| compound | space group | system | functional | remark | result |
|---|---|---|---|---|---|
| trigonal Al1 Ga5 N2 Sb4 | P3m1, No. 156 | - | r2SCAN | without LO-TO splitting | highest phonon wavenumber at q = 0 (without LO–TO splitting) 622 cm^-1 |
| VW2MoSi8 | Pmmm | - | LDA | doubtful: it includes the strain energy of another functional's geometry | formation energy -0.48 eV per atom |
| orthorhombic Pd1 Se1 Te1 | Pmn2_1, No. 31 | - | WC | - | calculated energy band gap 0.00 eV |
| monoclinic Ag1 Cu1 O4 Sr2 | C2/m, No. 12 | - | PBEsol | doubtful | orientationally averaged effective hole mass (harmonic average) 0.785 m_0 |
| tetragonal As1 Sr2 | I4/mmm, No. 139 | - | r2SCAN | - | highest Γ-point phonon frequency of the simulation cell 171.8 cm^-1 |
| trigonal Al1 B7 N8 | P3m1, No. 156 | (0001)-plane biaxial strain: +1%, cell clamped out of plane | RS-DDH | - | calculated energy band gap 5.19 eV |
| rhombohedral Ga1 Nb2 P1 | R-3m, No. 166 | in the unit cell of Zr2GaP | r2SCAN | - | ab-plane ρ × λ 11.86 10⁻¹⁶ Ω m²; ρ0 × λ (∥ c) 12.08 10⁻¹⁶ Ω m² |
| trigonal As1 B3 P1 Sb1 | P3m1, No. 156 | - | MS-B86bl | - | electron effective mass m* 0.31 m_0 |
| trigonal Ag2 Rh3 Sb1 | P-3m1, No. 164 | - | HSE12s+SOC | - | electronic density of states near the Fermi level (within about 0.2 eV) 0.527 states/eV per atom |
| rhombohedral Ac1 F6 In1 | R-3m, No. 166 | at p = 8 GPa | r2SCAN0 | - | calculated energy band gap 8.96 eV |
| monoclinic Cd1 K2 S4 Sn1 | C2, No. 5 | - | r2SCAN+D3(BJ)-ATM | - | formation energy -1.09 eV per atom |
| trigonal Cd6 S1 Se7 Zn2 | P3m1, No. 156 | under biaxial strain of +4.5% in the (0001) plane | rev-vdW-DF2 | - | average volume per atom 29.1 A^3/atom |